* a bilayer of GaSe-type GaInS2 (S-Ga-In-S from the bottom) on GaSe-type GaInS2 (S-In-Ga-S from the bottom) sliding from AbbA BaaB to AbbA CbbC stacking, sites lettered from the bottom, anions in capitals: rev-vdW-DF2 (remark: not checked against measurements; this method probably binds layers somewhat too strongly) interlayer binding energy (in AbbA CbbC stacking) 15.80 meV/Å², sliding barrier (out of AbbA CbbC stacking) 19.16 meV per unit cell, sliding barrier per area (out of AbbA CbbC stacking) 1.587 meV/Å², sliding barrier (out of AbbA BaaB stacking) 14.25 meV per unit cell